First-principles data

Y in place of Hf at the 180° domain wall on (100) in polar orthorhombic (Pca21) Hf0.5Zr0.5O2, with the tetragonal pattern reversed and the polar layers in register, cations ordered in planes that alternate along c, charge -1, defect at (0, 0, 0) of the non-polar parent's cell, one defect per 51 Å² of wall, wall moving with oxygen crossing the cation plane
functional: LDA on r²SCAN+rVV10 geometries
remark: not checked against measurements; uncorrected for its images' field, which can attract the wall
energy barrier for the domain wall to step through the defect in the easier direction: 0.025 eV
barrier to the wall stepping through the defect in the less favourable direction: 0.165 eV
overall energy barrier for the domain wall to pass the defect, easier direction: 0.276 eV
maximum cumulative energy rise as the domain wall passes the defect, harder direction: 0.284 eV

amorphous indium gallium zinc oxide with an atomic ratio of In:Ga:Zn = 10:1:1, In atom (neighbours O at 2.06, 2.12, 2.13, 2.17 and 2.51 Å; nearest metal In at 3.12 Å; 2.24 Å from the defect) at an O vacancy (charge +2; the missing O was bonded to 4 In; nearest metals In at 2.2 Å, In at 2.5 Å, In at 2.6 Å, In at 2.6 Å and In at 3.7 Å)
functional: LAK ΔSCF on r²SCAN geometries
remark: not checked against measurements; a learned potential made the glass; without the cell's charged background, about 0.2 eV higher per unit of positive charge
In 3d core-level binding energy shift relative to the In average in the defect-free film: 0.57 eV

an adlayer of atomic O on Si-terminated NbSi2(10-12), 1.53 nm² cell
functional: rev-vdW-DF2
remark: not checked against measurements
E_form per adsorbate (mean, 0.7 nm⁻², O2(g) reference): -3.88 eV

gaseous SbClBr⁻, triplet, anion of: bromochloroantimony
functional: r²SCAN-D4//ωB97X-D3(BJ)
remark: a ground state's spin is unsure
S–T gap E_singlet − E_triplet (without ZPVE): 0.14 eV